First-principles data

When monoclinic ordered Ba0.5Sr0.5SnS2 (space group P2/m) is calculated with PET-OMat-S (machine-learned potential), the lowest optical phonon frequency at Γ (imaginary shown as negative) is -51.95 cm^-1.
We ran PET-OMAD-S (machine-learned potential) on CaScSb (space group P4/nmm) and found that its stiffness matrix element C44 is 29.29 GPa, its Hill-averaged Poisson ratio is 0.233, its isotropic aggregate V_P is 4.565 km/s, its shear sound speed (polycrystalline) is 2.695 km/s and its Debye temperature Θ_D from the average sound velocity is 298.9 K.
We ran optB88-vdW on CaPtPb2O6 (space group Cmmm) (remark: doubtful) and found that its electronic density of states near the Fermi level (within about 0.2 eV) is 0.393 states/eV per atom.
We ran HSE06 on trigonal Sc2AlN3 (space group P-3m1) and found that its calculated bandgap energy is 1.44 eV.